| Compound | Symmetry | System | Functional | Theoretical band gap [eV] |
|---|---|---|---|---|
| TaRh3 (0001) surface | R-3m, no. 166 | 4.4 Å film | HSE06 | 0.0 |